Calculated properties

| Crystal | Space group | System | Theory | Result |
|---|---|---|---|---|
| monoclinic LaP<sub>3</sub> | C2/m, #12 | - | r2SCAN meta-GGA | density ρ 4.70 g/cc; atomization energy per atom 4.37 eV/atom; D(E<sub>F</sub>) 0.427 per eV per atom |
| tetragonal Cl<sub>4</sub>CuLi<sub>3</sub> | I4/mcm, #140 | - | r2SCAN+rVV10 | density ρ 2.86 g/cc; atomization energy per atom 3.49 eV/atom |
| Li2AgPb | F-43m | - | r2SCAN meta-GGA | density ρ 7.26 g/cc; decomposition energy ΔE<sub>d</sub> (compound minus competing phases) -17 meV atom⁻¹; D(E<sub>F</sub>) 0.27 per eV per atom |
| Cu3Ge | Pnma | no spin | r2SCAN meta-GGA | density ρ 8.72 g/cc; atomization energy per atom 3.82 eV/atom; D(E<sub>F</sub>) 0.252 per eV per atom |
| tetragonal FeMn<sub>2</sub>Ni | P4mm, #99 | - | r2SCAN meta-GGA | density ρ 7.31 g/cc; atomization energy per atom 4.03 eV/atom; D(E<sub>F</sub>) 0.395 per eV per atom |
| tetragonal FNaSn | P4/mmm, #123 | - | r2SCAN+rVV10 | density ρ 4.53 g/cc; decomposition energy ΔE<sub>d</sub> (compound minus competing phases) 350 meV atom⁻¹; atomization energy per atom 3.47 eV/atom; D(E<sub>F</sub>) 0.24 per eV per atom |
| trigonal ClHfN<sub>2</sub>Sm | P3m1, #156 | - | r2SCAN meta-GGA | density ρ 7.25 g/cc |
| CuZr2S4 | Fd-3m | - | r2SCAN meta-GGA | density ρ 4.42 g/cc; decomposition energy ΔE<sub>d</sub> (compound minus competing phases) -1 meV atom⁻¹; atomization energy per atom 5.42 eV/atom; D(E<sub>F</sub>) 0.40 per eV per atom |